[r2SCAN, with faces that a learned potential relaxed and DFT didn't] Rb2Mn2C12O12·2H2O [P21/c]: formation energy of a 5 nm particle, from slabs that a learned potential relaxed and DFT didn't = -1.070 eV per atom
[HSE] SrCuSeF [P4/nmm]: complexity factor of the holes in HSE06 = 2.3, hole mass in HSE06, in the lightest direction = 0.64 mₑ, least vertical distance from the holes' band to the next, near its edge, in HSE06 = 0.13 eV, assured complexity factor of the holes in HSE06 = 2.0, assured density-of-states mass of the holes in HSE06 = 1.46 mₑ